ScNi2Ga in contact with AlGaAs2(001) by r2SCAN with HSE06 band edges (remark: this method failed its lab check) => electron barrier height 0.71 eV, hole barrier height 1.03 eV
MgAl2O4(100) (Fd-3m)/SrRuO3(010) (Pnma) junction by r2SCAN+rVV10 (remark: an idealized interface; this method failed its lab check) => reciprocal of the frozen-ion interface capacitance per unit area 5.1 m²/F, extra SiO₂-equivalent thickness with electronic screening only 1.8 Å
crystalline NbAlC2/a-HfSiO4 by r2SCAN with HSE06 band edges (remark: a learned potential made the glass; doubtful) => hole barrier height 4.744 eV
a-Al0.9In0.1O1.5/GaN by r2SCAN with hybrid band edges (remark: a learned potential made the glass; this method failed a lab check: barrier for electrons) => conduction band discontinuity (Al0.9In0.1O1.5 relative to GaN) 1.355 eV
AuSn4(001) (Ccce)/GeSb2Te4(0001) (R-3m) junction by r2SCAN+rVV10 (remark: this method failed a lab check: work of separation) => work of separation per unit area 0.39 J m-2
β-(In0.125Ga0.875)2O3/β-AlIn0.5Ga0.5O3 heterojunction, pseudomorphic on β-(In0.125Ga0.875)2O3(−201) by a dielectric-dependent hybrid + spin-orbit coupling (remark: this method failed a lab check: barrier for holes) => valence band step from β-AlIn0.5Ga0.5O3 to β-(In0.125Ga0.875)2O3 -0.009 eV
P63/mmc LiO(0001) on R-3c RhF3(01-12) by r2SCAN+rVV10 => work of separation per unit area 1.07 J m-2, shortest film–substrate distance 1.71 Å, interface dipole (ID) -4.41 eV
Pm-3m LaAlO3(110) on P4/mmm TiAl(110) by r2SCAN+rVV10 (remark: this method missed its lab check) => bulk static dielectric constant of the film material along the film normal 29.5, optical permittivity ε_opt of the film material (bulk crystal, along the film normal) 4.48
NbAu2(11-20) (P6/mmm)/Ba3As14(010) (P2_1/c) junction by r2SCAN+rVV10 => shortest film–substrate distance 2.48 Å, interface dipole (ID) 0.09 eV
NbIr(101) (P4/mmm)/HfSe2(0001) (P-3m1) junction by r2SCAN+rVV10 (remark: this method failed a lab check: work of separation) => work of separation per unit area 1.22 J m-2
C(0001) (P6_3/mmc)/CdSe(110) (F-43m) junction by r2SCAN+rVV10 => shortest film–substrate distance 3.46 Å, interface dipole (ID) -0.39 eV
Cr(110) on a rock salt-structured NaF(001) substrate by r2SCAN+rVV10 => interfacial distance 2.42 Å
ScCo in contact with Si(110) by r2SCAN meta-GGA => interface energy -0.24 J m-2
ZnS(100) (F-43m)/Ta3N5(110) (Cmcm) junction by r2SCAN+rVV10 => work of separation per unit area 1.03 J m-2, shortest film–substrate distance 1.97 Å, interface dipole (ID) 0.59 eV
Pm-3n Nb3Au(100) on Cmcm ZrSi(010) by r2SCAN+rVV10 => work of separation per unit area 4.04 J m-2, shortest film–substrate distance 2.48 Å, Φ(Nb3Au) − Φ(ZrSi) -0.05 eV
a-Sr0.7Al0.3O1.15/GaN by dielectric-dependent PBE0 (remark: a learned potential made the glass) => computed insulator bandgap Eg 5.283 eV